HSE06 on r²SCAN geometries predicts that an In atom (bonded to 5 O; to 6 O without the defect; 2.37 Å from the defect) at an O vacancy (charge +2; the missing O was bonded to 2 In, 1 Ga and 1 Zn; nearest metals Zn at 1.9 Å, Ga at 2.0 Å, In at 2.4 Å, In at 2.6 Å and Ga at 3.3 Å) in a-In–Ga–Zn–O with cation ratio In:Ga:Zn = 2:1:2 (remark: such values missed their lab check, which had only other elements; a learned potential made the glass) has a ¹¹⁵In NMR quadrupolar coupling parameter C_Q of 326 MHz.
r²SCAN-D4/SMD//B3LYP-D4 predicts that Si-N bond breaking by aqueous N(CH₃)₄⁺/OH⁻ etchant in the Si nitride model cluster Si(OH)₃-NHSiH₃ (3 further explicit waters, etchant at 1 mol/L, its parts already together, associative path) (remark: this method missed its lab check; ωB97M-V's Si-N barriers are far below those from measured etch rates) has a Gibbs free energy of activation ΔG‡ at 25 °C for the greatest climb from the reactants or any previously reached minimum of 55.5 kJ/mol and a log10 of the Eyring rate constant per bond (s⁻¹) at 25 °C and 1 M preassociated etchant of 3.1.
rev-vdW-DF2 predicts that *CH₃CH(CH₃)N + *O → *CH₃C(CH₃)N + *OH on Cu(111) has a d_TS(C-H), breaking bond of 1.29 Å, a length of the forming H-O bond in the transition state of 1.38 Å, a TS imaginary mode frequency with a frozen slab (absolute value) of 1370 cm-1, a transition-state net Bader charge of the adsorbate of -1.35 e and an E_ZPE(TS) − E_ZPE(IS) of -0.17 eV.
ωB97X-D3(BJ) predicts that the gas-phase abstraction Ni(tmeda)Cl2 + CH3 → Ni(tmeda)Cl + CH3Cl (tmeda: tetramethylethylenediamine) has a Ni–Cl bond distance (reacting bond, first reactant) of 2.21 Å, a Mayer bond order of the first reactant's reacting nickel–chlorine bond of 0.83 and an atomic charge of Ni in the first reactant from Hirshfeld population analysis of 0.28 e.
r2SCAN gives hydrogen-occupied oxygen vacancy (one H) in a-In-Ga-Zn-O, metal atomic ratio In:Ga:Zn = 2:1:3 (mean over sites, Fermi level at the conduction band minimum, against ½O2 and ½H2) (remark: a learned potential made the glass; not checked against measurements; some of its traps are shallow in r2SCAN, and may ionise in a larger cell) an energy required to form the defect in charge state -1 of 4.88 eV.
r2SCAN predicts that Taᵢ in diamond-cubic Ge in Fd3̄m, no. 227 (in the lowest form on its migration path) (remark: this method missed its lab check) has a ΔV_rel (q = +1, E_F = E_V) of 16.2 Å^3 and a relaxation volume ΔV_rel of the +1 charge state, Fermi energy at the conduction band edge of 23.6 Å^3.
r²SCAN+rVV10 gives a Si atom (in Cl3Si; bonded to 3 Cl, and to O of the surface) of the adsorbed product of the step O-H* + SiCl4 → O-SiCl3* + HCl on hydroxylated monoclinic ZrO₂(1̄11) surface (4.5 bridging OH/nm²) (coverage 0.75 per nm²) (remark: the product may have lower forms) a length of the shortest silicon–chlorine bond of 2.03 Å, a distance from Si to its farthest bonded Cl neighbor of 2.09 Å, an adsorbate–surface Si–O bond length of 1.57 Å and a height relative to the topmost heavy atom of the surface before adsorption of 1.5 Å.
r2SCAN gives an O atom (bonded to 1 In, 1 Ga and 1 Zn at 1.86 to 2.32 Å) in a-In–Ga–Zn–O with cation ratio In:Ga:Zn = 1:3:2 (defect-free, quenched sample 2) (remark: such values missed their lab check; a learned potential made the glass) a ¹⁷O quadrupolar coupling constant C_Q of -2.56 MHz and an electric field gradient asymmetry parameter of 0.58.
harmonic transition-state theory on rev-vdW-DF2 gives the reaction ZrCl4* + Si* → ZrCl3* + SiCl* on Si-terminated ZrSi2(021) (axes c < a < b) (remark: this method missed its lab check on barriers) a log10 of the forward rate constant in site⁻¹ s⁻¹ at 200 °C and unit coverages of 5.7, a log10 of the forward rate constant in site⁻¹ s⁻¹ at 300 °C and unit coverages of 6.9, a log10 of the forward rate constant in site⁻¹ s⁻¹ at 400 °C and unit coverages of 7.8 and a log10 of the site-normalized backward rate constant in s⁻¹ at unit coverages, 300 °C of 3.8.
r²SCAN+rVV10 gives perovskite SrTiO₃ with 4 Sr replaced by Ba in a supercell of 8 formula units (one quasi-random cell, (001) film at +3% biaxial strain, space group Ama2) (remark: not checked against measurements; for one orientation of the dopants) a Ba effective coordination number of 11.7, a max. Ba displacement from ideal site of 0.14 Å, an average Ti bond length of 1.926 Å, a shortest Ti–ligand distance of 1.839 Å, a Ti effective coordination number of 4.9 and a max. Ti displacement from ideal site of 0.27 Å.
optB88-vdW//r²SCAN+rVV10 predicts that the reaction AlH3(NMe3) → AlH2(NMe3)* + H* (AlH3(NMe3) = trihydrido(trimethylamine)aluminium) at a full inhibitor layer of aniline (bound by aniline → C6H6N* + ½ H2; 1.9 per nm²) on Ru(0001) (clean surface) (1.57 nm² cell) (remark: not checked against measurements; no path to this product was searched) has a reaction energy before product desorption, relative to the separated reactants of -2.99 eV.
HSE06 ΔSCF on r²SCAN+rVV10 geometries predicts that a surface O atom (bonded to Si, and to Si of the adsorbate; level with the adsorbate-free surface's top heavy atom) beside reacted SiPh(OMe)3 (split into C8H11O2Si (on O) and CH3O (on Si)) on dehydrated amorphous SiO₂ with strained, exposed Si sites and 1.4 free OH/nm² (coverage 0.69 per nm²) (remark: its lab check passed, but had no case like this; one small patch, and a learned potential made the glass; the surface is metastable, as it has a lower form; other products may be lower) has an O 1s BE (vs. E_vac of the adsorbate-free surface, one-point calibration to experiment) of 536.93 eV and an O 1s binding energy shift relative to the substrate peak of -1.22 eV.
CCSD(T)//ωB97X-D3(BJ) gives the gas-phase dissociative electron attachment e⁻ + BHBr2 → BHBr + Br⁻ (remark: not checked against measurements) a thermochemical threshold at 0 K of 1.09 eV.
detailed balance with unit sticking on rev-vdW-DF2 predicts that SiH₃N(CH₃)₂(ads) on TaSi₂(101̄2) with Si termination (remark: this method missed its lab check on binding energies; some starts fell apart, so it may be short-lived) has a desorption rate constant at 200 °C, log10(k/s⁻¹) of 2.0, a desorption rate constant at 300 °C, log10(k/s⁻¹) of 4.9 and a desorption rate constant at 400 °C, log10(k/s⁻¹) of 7.0.
r²SCAN+rVV10 predicts that a surface Ru atom (bonded to 6 Al and 4 Ru, and to N of the adsorbate; 0.1 Å above the adsorbate-free surface's top heavy atom) beside reacted Sn(NMe2)4 (split into C6H18N3Sn (on Al and Ru) and C2H6N (on Al and Ru)) on clean (110) surface of RuAl (coverage 1.00 per nm²) (remark: other products may be lower) has a length of the shortest ruthenium–aluminum bond of 2.58 Å, a distance from Ru to its farthest bonded Al neighbor of 2.70 Å, a smallest bonded Ru–Ru distance of 2.89 Å, a maximum bond distance r_max(Ru–Ru) of 3.08 Å and a d(Ru–N_ads) of 2.21 Å.
B2GP-PLYP-D3(BJ)//ωB97X-D3(BJ) predicts that the gas-phase dissociative ionization e⁻ + Hf(NEtMe)2 → Hf(NEtMe)⁺ + NEtMe + 2 e⁻ (remark: not checked against measurements) has a thermochemical threshold at 0 K of 9.69 eV.